At the transition-state theory on rev-vdW-DF2//r2SCAN+rVV10 level, the reaction (O)2SiHCl* + H2O → (O)2SiH(OH)* + HCl (co-reactant's ligand exchange; following O-H* + SiHCl3 → O-SiHCl2* + HCl and then O-H* + O-SiHCl2* → (O)2SiHCl* + HCl; the grafted Si is bonded to two O of the surface) on amorphous SiO2 surface with 4.1 OH groups per square nanometer (1.45 nm² supercell) (remark: r2SCAN+rVV10 missed its lab check on barriers; one patch of a glass that a learned potential made; the saddle may be that of another motion) shows a common logarithm of the rate coefficient in s⁻¹ for reaction from the adsorbed state at T = 300 °C of 3.3 and a common logarithm of the rate coefficient in s⁻¹ for reaction from the adsorbed state at T = 400 °C of 4.3.

According to transition-state theory on RPBE//r2SCAN+rVV10, the reaction O-H* + O-AlMe2* → (O)2AlMe* + CH4 (later ligand exchange; following O-H* + AlMe3 → O-AlMe2* + CH4; the grafted Al is bonded to one O and one OH of the surface) on hydroxylated monoclinic HfO2(-111) surface bearing 2.3 terminal OH and 2.3 bridging OH per nm² (1.31 nm² supercell) (remark: r2SCAN+rVV10 missed its lab check on barriers) has a lg(k/s⁻¹) for passage through the transition state at 100 °C of -1.4, a lg(k/s⁻¹) for passage through the transition state at 200 °C of 1.8, a lg(k/s⁻¹) for passage through the transition state at 300 °C of 3.8 and a lg(k/s⁻¹) for passage through the transition state at 400 °C of 5.3.

According to transition-state theory on HSE06-D3(BJ)//r2SCAN+rVV10, the reaction SiH3Cl(g) → SiH2Cl* + H* (dissociative adsorption) at two top atoms that face each other across a trough (bare Si and bare Si) on otherwise H-covered Si(110) (1.25 nm² cell) (remark: r2SCAN+rVV10 missed its lab check on barriers) has a log10 of the rate coefficient in s⁻¹ for crossing the barrier out of the adsorbed state at 800 °C of 11.4 and a log10 of the rate coefficient in s⁻¹ for crossing the barrier out of the adsorbed state at 1000 °C of 11.5.

According to transition-state theory on HSE06-D3(BJ)//r2SCAN+rVV10 with a ωB97M-V cluster correction, the etch step (*Ge)2GeF2 + HF(g) + HF(g) → (*Ge)GeF3 + *GeH + HF(g) (HF breaking the Ge-Ge back bond, with a second HF as the proton's relay; once the site has reacted with 1 HF) on (111) surface of germanium with every outermost atom terminated by a single hydrogen atom (1.25 nm² surface cell) (remark: r2SCAN+rVV10 missed its lab check on barriers; a lower path may exist) has a common logarithm of the rate coefficient in s⁻¹ for crossing the barrier from the adsorbed state at 25 °C of -33.4, a common logarithm of the rate coefficient in s⁻¹ for crossing the barrier from the adsorbed state at 250 °C of -14.1 and a common logarithm of the rate coefficient in s⁻¹ for crossing the barrier from the adsorbed state at 600 °C of -3.9.

According to transition-state theory on HSE06-D3(BJ)//r2SCAN+rVV10, the etch step (*N)2(*NH)Si(OCH3) + HCl(g) → (*N)2(*NH)SiCl + CH3OH(g) (HCl replacing OCH3) on β-Si3N4(0001) slab capped with 6.0 NH2/nm² and 6.0 NH/nm² (1.50 nm² surface cell) (remark: r2SCAN+rVV10 missed its lab check on barriers; a higher saddle may lie on the way; a proton is already shared or passed in the adsorbed state; the saddle may be that of another motion) has a common logarithm of the rate coefficient in s⁻¹ for crossing the barrier from the adsorbed state at 25 °C of -27.0, a common logarithm of the rate coefficient in s⁻¹ for crossing the barrier from the adsorbed state at 250 °C of -9.5 and a common logarithm of the rate coefficient in s⁻¹ for crossing the barrier from the adsorbed state at 600 °C of -0.2.

According to transition-state theory on RPBE//r2SCAN+rVV10, the reaction CoCp(CO)2 → Co(C5H5)(CO)* + CO* (dissociative adsorption) on bare Ti(0001) (1.19 nm² cell) (remark: r2SCAN+rVV10 missed its lab check on barriers; its electronic state is in doubt; may bind too weakly, as it quenches the slab's magnetism in r2SCAN+rVV10; r2SCAN+rVV10's magnetism here may be an artefact) has a log10 of the rate coefficient in s⁻¹ for crossing the barrier out of the adsorbed state at 100 °C of 4.4, a log10 of the rate coefficient in s⁻¹ for crossing the barrier out of the adsorbed state at 200 °C of 6.2, a log10 of the rate coefficient in s⁻¹ for crossing the barrier out of the adsorbed state at 300 °C of 7.4 and a log10 of the rate coefficient in s⁻¹ for crossing the barrier out of the adsorbed state at 400 °C of 8.2.

At the transition-state theory on HSE06-D3(BJ)//r2SCAN+rVV10 level, the reaction N-H* + N-Ti(NH2)3* → (N)2Ti(NH2)2* + NH3 (condensation; following N-H* + TiCl4 → N-TiCl3* + HCl and then N-TiCl3* + NH3 → N-TiCl2(NH2)* + HCl and then N-TiCl2(NH2)* + NH3 → N-TiCl(NH2)2* + HCl and then N-TiCl(NH2)2* + NH3 → N-Ti(NH2)3* + HCl; the grafted Ti is bonded to one NH and one NH2 of the surface) on AlN(10-10) with every surface Al capped by one NH2 and every surface N by one H (0.93 nm² supercell) (remark: not checked against measurements; the products lie above the transition state) shows a lg(k/s⁻¹) for passage through the transition state at 100 °C of 7.6, a lg(k/s⁻¹) for passage through the transition state at 200 °C of 8.5, a lg(k/s⁻¹) for passage through the transition state at 300 °C of 9.0 and a lg(k/s⁻¹) for passage through the transition state at 400 °C of 9.4.

At the transition-state theory on ωB97M-V//r2SCAN+rVV10 level, the reaction PH2C(CH3)3(g) → PHC(CH3)3* + H* (dissociative adsorption; PHC(CH3)3 goes to the Al atom and H to the Sb atom) at two bonded surface atoms (bare Al and bare Sb) on clean AlSb(110) (1.61 nm² cell) (remark: r2SCAN+rVV10 missed its lab check on barriers) shows a log10 of the rate coefficient in s⁻¹ for crossing the barrier out of the adsorbed state at 400 °C of 0.3, a log10 of the rate coefficient in s⁻¹ for crossing the barrier out of the adsorbed state at 550 °C of 2.7 and a log10 of the rate coefficient in s⁻¹ for crossing the barrier out of the adsorbed state at 700 °C of 4.3.

According to transition-state theory on r2SCAN+rVV10, the reaction F* + H* → HF(g) (recombinative desorption) at the two atoms of one dimer (C-F and C-H) on otherwise H-covered diamond(001)-2×1 (1.01 nm² cell) (remark: this method missed its lab check on barriers) has a log10[k(700 °C)/s⁻¹] of -2.0, a log10[k(900 °C)/s⁻¹] of 0.9 and a log10[k(1100 °C)/s⁻¹] of 3.0.

At the transition-state theory on RPBE//r2SCAN+rVV10 level, the ligand transfer F* + AlCl(CH3)2 → CH3* + AlFCl(CH3), which hands CH3 to a top Al atom (originally bonded to 5 F) on α-AlF3(11-20) (1.39 nm² cell) (remark: r2SCAN+rVV10 missed its lab check on barriers; a higher saddle may lie on the way; a lower path may exist; the products lie above the transition state) shows a log10 of the unimolecular rate constant in s⁻¹ at 150 °C, adsorbed state to transition state of 6.7, a log10 of the unimolecular rate constant in s⁻¹ at 250 °C, adsorbed state to transition state of 7.9 and a log10 of the unimolecular rate constant in s⁻¹ at 350 °C, adsorbed state to transition state of 8.7.

At the transition-state theory on HSE06-D3(BJ)//r2SCAN+rVV10 level, the reaction CH3* → CH2* + H* (decomposition of an adsorbed fragment; the group's H moves to a surface P atom that is three or more bonds from its site, and its C atom bonds to a surface In atom that is two bonds from its site) at two bonded surface atoms (In-CH3 and P-H) on otherwise clean InP(110) surface (1.47 nm² surface cell) (remark: r2SCAN+rVV10 missed its lab check on barriers) shows a log10[k(400 °C)/s⁻¹] of -9.2, a log10[k(550 °C)/s⁻¹] of -5.2 and a log10[k(700 °C)/s⁻¹] of -2.5.

According to transition-state theory on HSE06-D3(BJ)//r2SCAN+rVV10, the reaction GaCl3(g) + H* → GaCl2* + HCl(g) (exchange with a surface group; the molecule's Cl atom bonds to the surface group's H atom, and the rest of the molecule stays on the surface) at a surface N atom on H-precovered InN(000-1) (3/4 ML H, 1.30 nm² supercell) (remark: not checked against measurements; the products lie above the transition state; the saddle may be that of another motion) has a log10 of the rate coefficient in s⁻¹ for crossing the barrier out of the adsorbed state at 400 °C of -8.3, a log10 of the rate coefficient in s⁻¹ for crossing the barrier out of the adsorbed state at 550 °C of -4.1 and a log10 of the rate coefficient in s⁻¹ for crossing the barrier out of the adsorbed state at 700 °C of -1.2.

According to transition-state theory on r2SCAN+rVV10, the etch step (*Si)GeCl3 + Cl(g) → *Si• + GeCl4(g) (Cl• breaking the last Ge-Si back bond, from the Ge side; once the site has reacted with 2 Cl2) on Si0.5Ge0.5(100) 2×1 with a single Cl bonded to each dimer atom (bonded neighbors of one Ge in the initial state: Cl (2.17 Å), Cl (2.18 Å), Cl (2.19 Å), Si (2.53 Å), lateral cell area 1.22 nm²) (remark: this method missed its lab check on barriers; a lower path may exist; includes the strain of a crowded layer; one random arrangement of the alloy; semilocal DFT tends to lower or remove radicals' barriers) has a log10 of the unimolecular rate constant in s⁻¹ at 25 °C, adsorbed state to transition state of 5.1, a log10 of the unimolecular rate constant in s⁻¹ at 250 °C, adsorbed state to transition state of 8.2 and a log10 of the unimolecular rate constant in s⁻¹ at 600 °C, adsorbed state to transition state of 9.9.

According to transition-state theory on HSE06-D3(BJ)//r2SCAN+rVV10, the ligand transfer O* + PCl3 → O-PCl2* + Cl*, which hands Cl to a top Y atom (originally bonded to 5 O) on bare bixbyite Y2O3(111) surface (1.94 nm² surface cell) (remark: not checked against measurements; a barrierless path may exist; a lower path may exist; the ligand ends on another atom) has a log10 of the unimolecular rate constant in s⁻¹ at 150 °C, adsorbed state to transition state of 10.3, a log10 of the unimolecular rate constant in s⁻¹ at 250 °C, adsorbed state to transition state of 10.7 and a log10 of the unimolecular rate constant in s⁻¹ at 350 °C, adsorbed state to transition state of 11.0.

At the transition-state theory on r2SCAN+rVV10 level, the reaction CoCp(CO)2 → Co(C5H5)(CO)* + CO* (dissociative adsorption) on Pd(111) surface, no adsorbates or surface termination groups (1.05 nm² surface cell) (remark: this method missed its lab check on barriers; r2SCAN+rVV10's magnetism here may be an artefact) shows a log10 of the rate coefficient in s⁻¹ for crossing the barrier out of the adsorbed state at 100 °C of 9.4, a log10 of the rate coefficient in s⁻¹ for crossing the barrier out of the adsorbed state at 200 °C of 10.1, a log10 of the rate coefficient in s⁻¹ for crossing the barrier out of the adsorbed state at 300 °C of 10.6 and a log10 of the rate coefficient in s⁻¹ for crossing the barrier out of the adsorbed state at 400 °C of 11.0.

According to transition-state theory on rev-vdW-DF2//r2SCAN+rVV10, the reaction O-H* + Ti(NMe2)4 → O-Ti(NMe2)3* + HNMe2 (first ligand exchange) on hydroxylated hexagonal La2O3(0001), with 10.0 OH per nm² (1.20 nm² cell) (remark: r2SCAN+rVV10 missed its lab check on barriers) has a log10 of the rate coefficient in s⁻¹ for crossing the barrier out of the adsorbed state at 100 °C of 10.9, a log10 of the rate coefficient in s⁻¹ for crossing the barrier out of the adsorbed state at 200 °C of 11.4, a log10 of the rate coefficient in s⁻¹ for crossing the barrier out of the adsorbed state at 300 °C of 11.7 and a log10 of the rate coefficient in s⁻¹ for crossing the barrier out of the adsorbed state at 400 °C of 12.0.

At the transition-state theory on r2SCAN+rVV10 level, the reaction O-AlEt2* + H2O → O-AlEt(OH)* + C2H6 (co-reactant's ligand exchange; following O-H* + AlEt3 → O-AlEt2* + C2H6; the grafted Al is bonded to one O and one OH of the surface) on amorphous Ta2O5 with a surface OH concentration of 4.7 per nm² (1.27 nm² surface cell) (remark: this method missed its lab check on barriers; a lower path may exist; one patch of a glass that a learned potential made) shows a log10 of the rate coefficient in s⁻¹ for crossing the barrier out of the adsorbed state at 400 °C of 6.2.

According to transition-state theory on RPBE//r2SCAN+rVV10, the reaction SiH2Cl2 → SiH2Cl* + Cl* (dissociative adsorption) on unpassivated TiN(100) surface (1.16 nm² surface cell) (remark: r2SCAN+rVV10 missed its lab check on barriers; its electronic state is in doubt) has a log10 of the rate coefficient in s⁻¹ for crossing the barrier out of the adsorbed state at 100 °C of 10.0, a log10 of the rate coefficient in s⁻¹ for crossing the barrier out of the adsorbed state at 200 °C of 10.7, a log10 of the rate coefficient in s⁻¹ for crossing the barrier out of the adsorbed state at 300 °C of 11.3 and a log10 of the rate coefficient in s⁻¹ for crossing the barrier out of the adsorbed state at 400 °C of 11.6.

At the transition-state theory on rev-vdW-DF2//r2SCAN+rVV10 level, the reaction Ga (adatom) + As (top layer) → Ga (top layer) + As (adatom) (an adatom's exchange into the top layer) on clean As-terminated Si(001)-(2×1) (2.36 nm² surface cell) (remark: not checked against measurements) shows a log10[k(400 °C)/s⁻¹] of 1.6, a log10[k(600 °C)/s⁻¹] of 4.1, a log10[k(800 °C)/s⁻¹] of 5.7 and a log10[k(1000 °C)/s⁻¹] of 6.8.

According to transition-state theory on HSE06-D3(BJ)//r2SCAN+rVV10 with a ωB97M-V cluster correction, the reaction Cl* + H* → HCl(g) (recombinative desorption) at the two atoms of one dimer (Ge-Cl and Sn-H) on Cl/Ge(001)-(2×1), Cl-covered everywhere but the reaction site (2.56 nm² surface cell) (remark: r2SCAN+rVV10 missed its lab check on barriers) has a log10[k(300 °C)/s⁻¹] of -1.7, a log10[k(400 °C)/s⁻¹] of 0.5 and a log10[k(500 °C)/s⁻¹] of 2.1.

At the transition-state theory on r2SCAN+rVV10 level, the reaction Ga(C2H5)3(g) → Ga(C2H5)2* + C2H5* (dissociative adsorption) at the two atoms of one dimer (bare As and bare As) on clean (001) surface of AlAs in the c(4×4)β structure (middle dimer in its block, cell area 1.28 nm²) (remark: this method missed its lab check on barriers) shows a log10 of the rate coefficient in s⁻¹ for crossing the barrier out of the adsorbed state at 400 °C of 3.2, a log10 of the rate coefficient in s⁻¹ for crossing the barrier out of the adsorbed state at 550 °C of 4.9 and a log10 of the rate coefficient in s⁻¹ for crossing the barrier out of the adsorbed state at 700 °C of 6.0.

According to transition-state theory on rev-vdW-DF2//r2SCAN+rVV10, the reaction O-H* + GaCl3 → O-GaCl2* + HCl (first ligand exchange) on hydroxylated rutile SnO2(110), with 4.7 terminal OH and 4.7 bridging OH per nm² (1.29 nm² cell) (remark: r2SCAN+rVV10 missed its lab check on barriers; a lower path may exist; other bonds change too; sensitive to the slab's thickness; the products lie above the transition state) has a log10 of the rate coefficient in s⁻¹ for crossing the barrier out of the adsorbed state at 100 °C of -1.1, a log10 of the rate coefficient in s⁻¹ for crossing the barrier out of the adsorbed state at 200 °C of 1.9, a log10 of the rate coefficient in s⁻¹ for crossing the barrier out of the adsorbed state at 300 °C of 3.9 and a log10 of the rate coefficient in s⁻¹ for crossing the barrier out of the adsorbed state at 400 °C of 5.2.

At the transition-state theory on rev-vdW-DF2//r2SCAN+rVV10 level, the reaction AlMe3 → AlMe2* + Me* (dissociative adsorption) on Cu(100) surface, no adsorbates or surface termination groups (1.01 nm² surface cell) (remark: r2SCAN+rVV10 missed its lab check on barriers; the saddle may be that of another motion) shows a log10 of the rate coefficient in s⁻¹ for crossing the barrier out of the adsorbed state at 100 °C of 9.1, a log10 of the rate coefficient in s⁻¹ for crossing the barrier out of the adsorbed state at 200 °C of 9.8, a log10 of the rate coefficient in s⁻¹ for crossing the barrier out of the adsorbed state at 300 °C of 10.4 and a log10 of the rate coefficient in s⁻¹ for crossing the barrier out of the adsorbed state at 400 °C of 10.7.

At the transition-state theory on RPBE//r2SCAN+rVV10 level, the reaction O-H* + O-TiBr3* → (O)2TiBr2* + HBr (later ligand exchange; following O-H* + TiBr4 → O-TiBr3* + HBr; the grafted Ti is bonded to one O and one OH of the surface) on hydroxylated anatase TiO2(001), with 4.7 terminal OH per nm² (1.28 nm² cell) (remark: r2SCAN+rVV10 missed its lab check on barriers) shows a log10[k(100 °C)/s⁻¹] of 9.3, a log10[k(200 °C)/s⁻¹] of 10.0, a log10[k(300 °C)/s⁻¹] of 10.4 and a log10[k(400 °C)/s⁻¹] of 10.7.

At the transition-state theory on rev-vdW-DF2//r2SCAN+rVV10 level, the reaction Te(C2H5)2(g) → TeC2H5* + C2H5* (dissociative adsorption; TeC2H5 goes to the Sb atom and C2H5 to the Ga atom) at two bonded surface atoms (bare Ga and bare Sb) on clean GaSb(110) (1.58 nm² cell) (remark: r2SCAN+rVV10 missed its lab check on barriers) shows a log10 of the rate coefficient in s⁻¹ for crossing the barrier out of the adsorbed state at 400 °C of 2.7, a log10 of the rate coefficient in s⁻¹ for crossing the barrier out of the adsorbed state at 550 °C of 4.7 and a log10 of the rate coefficient in s⁻¹ for crossing the barrier out of the adsorbed state at 700 °C of 6.1.

According to transition-state theory on HSE06-D3(BJ)//r2SCAN+rVV10, the reaction O-H* + O-ZnMe* → (O)2Zn* + CH4 (later ligand exchange; following O-H* + ZnMe2 → O-ZnMe* + CH4; the grafted Zn is bonded to one O and one OH of the surface) on hydroxylated wurtzite ZnO(0001) facet with bridging OH groups at a density of 5.6 per square nanometre (1.08 nm² supercell) (remark: r2SCAN+rVV10 missed its lab check on barriers; may be largely strain; the polar slab has an unscreened field) has a lg(k/s⁻¹) for passage through the transition state at 100 °C of -9.0, a lg(k/s⁻¹) for passage through the transition state at 200 °C of -4.6, a lg(k/s⁻¹) for passage through the transition state at 300 °C of -1.7 and a lg(k/s⁻¹) for passage through the transition state at 400 °C of 0.3.

According to transition-state theory on rev-vdW-DF2//r2SCAN+rVV10, the etch step *OH + *OH → *O + H2O(g) (H2O forming from OH and a neighbouring OH; once the site has reacted with 2 HCl) on bare (111) surface of cubic bixbyite In2O3 (1.78 nm² surface cell) (remark: not checked against measurements; the initial surface may have a lower form; the products lie above the transition state) has a barrier-crossing rate constant at 25 °C, expressed as log10(k/s⁻¹) of -8.9, a barrier-crossing rate constant at 250 °C, expressed as log10(k/s⁻¹) of 0.5 and a barrier-crossing rate constant at 600 °C, expressed as log10(k/s⁻¹) of 5.5.

According to transition-state theory on rev-vdW-DF2//r2SCAN+rVV10, the reaction O-AlMe(OiPr)* + O3 → O-AlMe(OCMe2-OOOH)* (oxidant's insertion; following O-H* + AlMe2(OiPr) → O-AlMe(OiPr)* + CH4; the grafted Al is bonded to one O and one OH of the surface) on hydroxylated α-Al2O3 substrate, (0001) face, bridging OH site density 15.3 nm⁻² (1.37 nm² surface cell) (remark: not checked against measurements; a barrierless path may exist; a higher saddle may lie on the way; a lower path may exist; a spin crossing wasn't calculated; an electron probably moves on adsorption; its electronic state is in doubt; one determinant describes ozone poorly; the surface has already gained unpaired spins) has a log10 of the rate coefficient in s⁻¹ for crossing the barrier out of the adsorbed state at 100 °C of 8.0, a log10 of the rate coefficient in s⁻¹ for crossing the barrier out of the adsorbed state at 200 °C of 9.0, a log10 of the rate coefficient in s⁻¹ for crossing the barrier out of the adsorbed state at 300 °C of 9.7 and a log10 of the rate coefficient in s⁻¹ for crossing the barrier out of the adsorbed state at 400 °C of 10.2.

According to transition-state theory on rev-vdW-DF2//r2SCAN+rVV10, the reaction PH2C(CH3)3(g) → PHC(CH3)3* + H* (dissociative adsorption; PHC(CH3)3 goes to the Ga atom and H to the As atom) at the two atoms of one dimer (bare Ga and bare As) on clean GaAs(001) with α-type c(4×4) reconstruction (middle dimer in its block, cell area 1.28 nm²) (remark: r2SCAN+rVV10 missed its lab check on barriers) has a log10 of the rate coefficient in s⁻¹ for crossing the barrier out of the adsorbed state at 400 °C of 3.0, a log10 of the rate coefficient in s⁻¹ for crossing the barrier out of the adsorbed state at 550 °C of 4.8 and a log10 of the rate coefficient in s⁻¹ for crossing the barrier out of the adsorbed state at 700 °C of 6.1.

At the transition-state theory on rev-vdW-DF2//r2SCAN+rVV10 level, the reaction O-Hf(C5H5)(NMe2)2* + H2O → O-Hf(C5H5)(NMe2)(OH)* + HNMe2 (co-reactant's ligand exchange; following O-H* + HfCp(NMe2)3 → O-Hf(C5H5)(NMe2)2* + HNMe2; the grafted Hf is bonded to two O of the surface) on amorphous InGaZnO4 with a surface OH concentration of 6.9 per nm² (1.16 nm² surface cell) (remark: r2SCAN+rVV10 missed its lab check on barriers; a higher saddle may lie on the way; a lower path may exist; one patch of a glass that a learned potential made; the products lie above the transition state; the saddle may be that of another motion) shows a log10 of the rate coefficient in s⁻¹ for crossing the barrier out of the adsorbed state at 300 °C of 8.1 and a log10 of the rate coefficient in s⁻¹ for crossing the barrier out of the adsorbed state at 400 °C of 9.0.

According to transition-state theory on r2SCAN+rVV10, the etch step HF(g) → F (on 1 Ga) + H (on 1 As) (HF splitting its H-F bond, starting over Ga and As) on clean (110) facet of In0.5Ga0.5As (1.46 nm² surface cell) (remark: not checked against measurements; the alloy is an ordered stand-in) has a common logarithm of the rate coefficient in s⁻¹ for crossing the barrier from the adsorbed state at 25 °C of 9.4, a common logarithm of the rate coefficient in s⁻¹ for crossing the barrier from the adsorbed state at 250 °C of 10.6 and a common logarithm of the rate coefficient in s⁻¹ for crossing the barrier from the adsorbed state at 600 °C of 11.3.

According to transition-state theory on RPBE//r2SCAN+rVV10, the etch step *RuO2Cl + *Cl → RuO2Cl2(g) (the Ru is an adatom, and takes Cl from the terrace) on Ru(10-10) at a terrace loading of 6.5 Cl/nm² (0.92 nm² surface cell) (remark: not checked against measurements; a higher saddle may lie on the way; its electronic state is in doubt; r2SCAN+rVV10's magnetism here may be an artefact; the products lie above the transition state; the saddle may be that of another motion) has a lg(k/s⁻¹) for passage over the barrier at 25 °C of -3.5, a lg(k/s⁻¹) for passage over the barrier at 250 °C of 3.4 and a lg(k/s⁻¹) for passage over the barrier at 600 °C of 7.1.